DFT results

transition-state theory on r2SCAN+rVV10 predicts that the reaction MoCl5 → MoCl4* + Cl* at a full inhibitor layer of 1,3-dimethylimidazol-2-ylidene (bound by IMe → C5H7N2* + ½ H2; 3.4 per nm²), less one molecule per cell, on clean W(110) surface (surface cell area 1.48 nm², p = 10 Pa) (remark: not checked against measurements; an unconfirmed saddle; with estimated vibrations) has a log k_b (base 10, backward reaction, s⁻¹) at 400 °C of 11.4 and a lg of the reactive collision probability at the surface at 400 °C of 0.0. transition-state theory on optB88-vdW//r2SCAN+rVV10 gives the reaction Mo(CO)6 → Mo(CO)5* + CO* at a full inhibitor layer of butanethiol (bound by BuSH → C4H9S* + ½ H2; 5.9 per nm²) on clean Mo(110) surface (surface cell area 1.54 nm², p = 10 Pa) (remark: not checked against measurements; a higher saddle may lie on the way; from a constrained structure, not a true saddle; other bonds change too; the inhibitors move aside, over an unknown barrier; the top may be a constrained point on the way into the layer; with estimated vibrations) a log k_b (base 10, backward reaction, s⁻¹) at 250 °C of -8.6. transition-state theory on r2SCAN+rVV10 gives the reaction Ru(tmm)(CO)3 → Ru(tmm)(CO)2* + CO* (Ru(tmm)(CO)3 = tricarbonyl(trimethylenemethane)ruthenium) at a full inhibitor layer of butanal (bound by butanal → C4H7O* + ½ H2; 5.6 per nm²) on bare TiN(100) (1.78 nm² cell, gas at 10 Pa) (remark: not checked against measurements; a higher saddle may lie on the way; from a constrained structure, not a true saddle; the inhibitors move aside, over an unknown barrier; with estimated vibrations) a log k_b (base 10, backward reaction, s⁻¹) at 250 °C of 1.3. transition-state theory on HSE06-D3(BJ)//r2SCAN+rVV10 predicts that the reaction O-H* + Hf(OiPr)4 → O-Hf(OiPr)3* + iPrOH (Hf(OiPr)4 = tetraisopropoxohafnium) at a full inhibitor layer of (dimethylamino)trimethylsilane (bound by SiMe3(NMe2) + H* → SiC3H9* + C2H7N; 2.8 per nm²), less one molecule per cell, on a-SiO2 with an OH site density of 4.1 sites/nm² (surface cell area 1.45 nm², p = 10 Pa) (remark: not checked against measurements; from a constrained structure, not a true saddle; one patch of a glass that a learned potential made; the slab has a lower form; with estimated vibrations) has a log k_b (base 10, backward reaction, s⁻¹) at 250 °C of 5.8 and a lg of the reactive collision probability at the surface at 250 °C of -2.7.